Simulation summary

α-RbN3 was studied in HSE, where its theoretical band gap equals 5.54 eV.
Within GGA-PBE, Zn2NiO4 (Imma) is found to have a net moment of 0.02 μB per atom.
Within GGA-PBE, B6O (R-3m) is found to have a theoretical band gap of 1.88 eV.
Ra2FeMoO6 (R-3m) was studied in r²SCAN, where its density equals 8.10 g/cm³, its cohesive energy equals 5.51 eV/atom and its states at Fermi level equals 0.12 per eV per atom.
CaPb2Br2F4 (P4mm) was studied in r²SCAN+rVV10, where its energy of formation equals -2.49 eV per atom.
Experimentally, FeVO4 (P-1) has a density of 3650 kg/m³, or 3.65 g/cm³. FeVO4 (Cc) was studied in r²SCAN+U, where its density equals 4.52 g/cm³.
Cu2GaBS4 (Pmn21) was studied in r²SCAN, where its energy of formation equals -0.56 eV per atom.
Within HSE, RbCaBrCl2 (P4mm) is found to have a theoretical least direct gap of 6.19 eV.
Within GGA-PBE, RhPd3 (Pm-3m) is found to have a volume of 15.0 Å³ per atom.
Lu2NbO5(OH) (Pc) was studied in r²SCAN, where its net moment equals 0.00 μB per atom.
In the lab, B2O3 (phase not stated) shows a formation enthalpy of -1272.8 kJ/mol (298 K, crystalline). B2O3 (Ccc2) was studied in r²SCAN, where its energy of formation equals -2.50 eV per atom.
Measurements on MoS2 (P63/mmc) find a density of 5.06 g/cm³ (molybdenite) and a cohesive energy of 5.13 eV per atom (heats of formation). Within r²SCAN+rVV10, molybdenite (MoS2) (P63/mmc) is found to have a density of 4.86 g/cm³, an energy above competing phases of 5 meV/atom and a cohesive energy of 5.04 eV/atom.
Within r²SCAN+rVV10, La6OsI10 (P-1) is found to have a density of 5.39 g/cm³, an energy above competing phases of -8 meV/atom and a cohesive energy of 4.37 eV/atom.
Sr3Tm2O6 (R-3c) was studied in HSE, where its energy of formation equals -3.15 eV per atom.
Within r²SCAN, PbBiFeS4 (Imm2) is found to have a net moment of 0.00 μB per atom.
Si4B2O9F4 (P1) was studied in GGA-PBE, where its net moment equals 0.00 μB per atom.